{"compound": "am-Ga2O3", "system": "Ga atom (neighbours O at 1.85, 1.85, 1.87 and 1.87 Å; nearest metal Ga at 2.89 Å), melt-quench model no. 1, without defects", "method": "r²SCAN ΔSCF", "remark": "not checked against measurements; a learned potential made the glass", "Ga 2p binding energy relative to the average for gallium in the defect-free film [eV]": 0.29}
{"compound": "InGaZnO4 quenched into the amorphous state at 3 K ps⁻¹", "system": "Ga atom (with a share of the trapped electrons; neighbours O at 1.87, 1.93 and 1.98 Å; nearest metal Zn at 2.39 Å; 4.47 Å from the defect) at interstitial H (charge -1; as a hydroxyl; nearest metals Ga at 2.4 Å, Zn at 2.5 Å, Zn at 2.6 Å, In at 2.7 Å and In at 2.8 Å)", "method": "HSE06 ΔSCF on r²SCAN geometries", "remark": "not checked against measurements; a learned potential made the glass; metals trap two of the electrons, and in HSE06 such forms are almost never as stable as charge +1; includes a lasting rearrangement of the glass; without the cell's charged background, about 0.2 eV higher per unit of positive charge", "Ga 2p binding energy relative to the average for gallium in the defect-free film [eV]": -0.10}
{"compound": "a-InGaO (In:Ga = 2:1)", "system": "Ga atom (with a share of the trapped electrons; neighbours O at 1.86, 1.91 and 1.96 Å; nearest metal In at 3.05 Å; 1.78 Å from the defect) at an O vacancy (charge 0; the missing O was bonded to 1 In and 2 Ga; nearest metals In at 1.7 Å, Ga at 1.8 Å, Ga at 2.5 Å, Ga at 3.3 Å and In at 3.4 Å)", "method": "LAK ΔSCF on r²SCAN geometries", "remark": "not checked against measurements; a learned potential made the glass; includes a lasting rearrangement of the glass", "Ga 2p binding energy relative to the average for gallium in the defect-free film [eV]": -0.65}
{"compound": "a-InGaO (In:Ga = 1:1)", "system": "nearest metal to an H on metal at an O vacancy holding one H (charge +1)", "method": "LAK ΔSCF on r²SCAN geometries", "remark": "not checked against measurements; a learned potential made the glass; without the cell's charged background, about 0.2 eV higher per unit of positive charge; some sites include a lasting rearrangement of the glass", "Ga 2p XPS binding-energy shift from the element's average in the defect-free film (mean over 8 Ga-occupied sites) [eV]": 0.04, "lower end of the range of Ga 2p binding-energy shifts ΔE_b at 8 Ga sites (zero at the Ga mean of the film without defects) [eV]": -0.26, "Ga 2p core-level binding energy shift relative to the Ga average in the defect-free film (maximum over 8 sites where the atom is Ga) [eV]": 0.27, "site-averaged gallium 2p core-electron binding energy shift (ΔCEBE) for the 4 sites bonded to 3 oxygen and 1 hydrogen atoms, relative to the gallium mean in the defect-free film [eV]": -0.01, "site-averaged gallium 2p core-electron binding energy shift (ΔCEBE) for the 4 sites bonded to 4 oxygen and 1 hydrogen atoms, relative to the gallium mean in the defect-free film [eV]": 0.08, "In 3d XPS binding-energy shift from the element's average in the defect-free film (mean over 4 In-occupied sites) [eV]": 0.09}
{"compound": "amorphous oxide with a metal composition of In:Ga:Zn = 3:1:2", "system": "Ga atom (neighbours O at 1.82, 1.87, 1.90, 2.01 and 2.12 Å; nearest metal Zn at 2.84 Å), melt-quench model no. 1, without defects", "method": "HSE06 ΔSCF on r²SCAN geometries", "remark": "not checked against measurements; a learned potential made the glass", "Ga 2p binding energy relative to the average for gallium in the defect-free film [eV]": 0.04}
{"compound": "a-Al2O3-coated a-InGaZnO4", "system": "Ga atom (bonded to 5 O at 1.87 to 2.10 Å; 1.1 Å into the amorphous InGaZnO4 from the interface) in a stack", "method": "HSE06 ΔSCF", "remark": "atoms' shifts narrowly missed their lab check; one small model of the interface", "ΔBE(Ga 2p) vs. the amorphous InGaZnO4 interior mean [eV]": 0.28}
{"compound": "a-GaZnO (Ga:Zn = 2:1)", "system": "Ga atom (neighbours O at 1.80, 1.88, 1.88 and 1.90 Å; nearest metal Zn at 3.04 Å), melt-quench model no. 2, without defects", "method": "HSE06 ΔSCF on r²SCAN geometries", "remark": "not checked against measurements; a learned potential made the glass", "Ga 2p binding energy relative to the average for gallium in the defect-free film [eV]": -0.21}
{"compound": "GaN(1-100)–Si3N4 interface structure", "system": "Ga atom (bonded to 1 H at 1.59 Å and 3 N at 1.94 to 1.95 Å; 0.9 Å into the GaN from the interface) in a stack", "method": "PBEsol ΔSCF on HSE06 geometries", "remark": "atoms' shifts narrowly missed their lab check; one small model of the interface", "gallium 2p binding energy minus its average over the interior of the GaN [eV]": 0.07, "initial-state ΔBE(Ga 2p) vs. mean line in the GaN interior [eV]": 0.23, "Ga 2p final-state shift vs. the mean BE inside the GaN layer [eV]": -0.16}
{"compound": "amorphous oxide with a metal composition of In:Ga:Zn = 1:2:1", "system": "Ga atom (neighbours O at 1.88, 1.93, 1.96 and 2.02 Å; H at 1.60 Å; nearest metal Ga at 2.80 Å; 1.6 Å from the defect) at an O vacancy holding one H (charge -1; as H on metal; the missing O was bonded to 1 In and 2 Ga; nearest metals In at 1.6 Å, Ga at 1.7 Å, Ga at 2.0 Å, Zn at 3.4 Å and In at 3.8 Å)", "method": "HSE06 ΔSCF on r²SCAN geometries", "remark": "not checked against measurements; a learned potential made the glass; metals trap two of the electrons, and in HSE06 such forms are almost never as stable as charge +1; without the cell's charged background, about 0.2 eV higher per unit of positive charge", "Ga 2p binding energy relative to the average for gallium in the defect-free film [eV]": -0.45}
{"compound": "a-InGaO (In:Ga = 1:2)", "system": "Ga atom (neighbours O at 1.77, 1.78 and 1.82 Å; nearest metal Ga at 3.20 Å; 2.11 Å from the defect) at an O vacancy (charge +2; the missing O was bonded to 2 In and 1 Ga; nearest metals Ga at 2.1 Å, In at 2.4 Å, In at 2.7 Å, Ga at 3.0 Å and Ga at 3.4 Å)", "method": "LAK ΔSCF on r²SCAN geometries", "remark": "not checked against measurements; a learned potential made the glass; without the cell's charged background, about 0.2 eV higher per unit of positive charge", "Ga 2p binding energy relative to the average for gallium in the defect-free film [eV]": 1.00}
{"compound": "amorphous Ga-Zn oxide (Ga:Zn = 5:1)", "system": "Ga atom (neighbours O at 1.84, 1.84 and 1.85 Å; H at 1.57 Å; nearest metal Ga at 3.08 Å; 1.57 Å from the defect) at interstitial H (charge -1; as H on metal; nearest metals Ga at 1.6 Å, Ga at 2.1 Å, Ga at 3.0 Å, Ga at 3.1 Å and Zn at 3.3 Å)", "method": "HSE06 ΔSCF on r²SCAN geometries", "remark": "not checked against measurements; a learned potential made the glass; usually not the lowest form at this charge; includes a lasting rearrangement of the glass; without the cell's charged background, about 0.2 eV higher per unit of positive charge", "Ga 2p binding energy relative to the average for gallium in the defect-free film [eV]": 0.17}
{"compound": "wurtzite GaN", "space_group": "P63mc", "system": "P at the N position adjacent to P at the N position, charge +2, atom: Ga with 2 N at 1.85 Å, 2 P at 2.26 Å and 1 Ga at 2.71 Å, 2.3 Å from the defect", "method": "HSE06 ΔSCF on r²SCAN geometries", "remark": "such values missed their lab check, which had only other elements", "E_B(Ga 2p) − E_B(Ga 2p, perfect crystal) [eV]": 1.38}